G0W0@r2SCAN + r2SCAN relaxation energies gives the point defect Pd(Y) in Al₅O₁₂Y₃ garnet (remark: less sure for a partly filled d or f shell; the carriers may be the host's own; a charge may not be stable; the host's gap may be too narrow; a doubtful quasiparticle; not converged with the cell's size; not checked against measurements) a (2+/+) charge transition level above the VBM of 0.67 eV.

transition-state theory with Eckart tunneling on r2SCAN-D4//ωB97X-D3(BJ) gives the gas-phase protolysis MoO2(acac)2 + CH3CH(CH3)OH → MoO2(CH3CH(CH3)O)(acac) + Hacac (Hacac: acetylacetone (enol), acac: acetylacetonate) (remark: the same calculation in ωB97M-V missed its lab check on rates; overstated, as the saddle lies below the reactants) a log10 rate constant (cm3 molecule-1 s-1, 100 °C, high-P limit) of -12.6, a log10 rate constant (cm3 molecule-1 s-1, 200 °C, high-P limit) of -13.4, a log10 rate constant (cm3 molecule-1 s-1, 300 °C, high-P limit) of -13.8 and a log10 rate constant (cm3 molecule-1 s-1, 400 °C, high-P limit) of -14.1.

transition-state theory with Eckart tunneling on ωB97M-V//ωB97X-D3(BJ) predicts that the protolytic ligand exchange Ti(CH₃CH(CH₃)O)4 + HCOOH → Ti(CH₃CH(CH₃)O)3(HCOO) + CH₃CH(CH₃)OH in the gas phase (remark: this method missed its lab check on rates; overstated, as the saddle lies below the reactants) has a log10(k∞/k_coll) at 100 °C of 0.0, a log10(k∞/k_coll) at 200 °C of -0.1, a log10(k∞/k_coll) at 300 °C of -0.6 and a log10(k∞/k_coll) at 400 °C of -1.3.

LAK on r2SCAN geometries predicts that a Ga atom (bonded to 4 O; 2.80 Å from the defect) at interstitial H (charge -1; as H on metal; nearest metals In at 1.9 Å, In at 2.1 Å, Ga at 2.8 Å, In at 3.0 Å and Ga at 3.0 Å) in a-In–Ga–Zn–O with cation ratio In:Ga:Zn = 1:4:1 (remark: such values missed their lab check; a learned potential made the glass; usually not the lowest form at this charge) has a quadrupole interaction constant C_Q of the ⁷¹Ga nucleus of 11.2 MHz.